First-principles data

According to GGA-PBEsol, Ba2ZrPbO6 (I4/m, No. 87) (biaxial ε∥ = -0.8%, (001) plane) has an out-of-plane strain normal to (001) of 0.580 %.
According to GGA-PBE, Fe5Mn3Pt2 (R-3m, No. 166) has a N(E) within ~0.2 eV of EF of 1.382 states/eV per atom, an electron spin polarization in an energy window around EF of -6.13 % and a highest spin magnetic moment among all atomic sites of 2.860 μB.
At the MACE-MPA-0 (machine-learned potential) level, Ga4P3Sb (Amm2) shows a V/N of 23 Å³ per atom.
At the r2SCAN+D3(BJ) level, AlB3N4 (Imm2) (at 1 GPa) shows a calculated energy band gap of 2.8 eV.
At the SevenNet-l3i5 (machine-learned potential) level, PtNi3Pd2Si2 (Pm, No. 6) (remark: without LO-TO splitting) shows a highest-frequency Γ mode without LO–TO splitting of 359 cm-1.
At the PET-MAD-S 1.6 (machine-learned potential) level, Ga5ScN6 (Cm, No. 8) (remark: without LO-TO splitting) shows a highest-frequency Γ mode without LO–TO splitting of 736 cm-1.
At the HSEsol level, Ge2SnTiO6 (Amm2, No. 38) shows a calculated energy band gap of 2.5 eV.
According to GFN1-xTB (tight binding), SnW2MoS8 (P3m1, No. 156) (-1% [11-20] uniaxial strain) (remark: doubtful: it relaxed to a cell whose proportions differ from the given one's by over 8%) has a V/N of 17 Å³ per atom.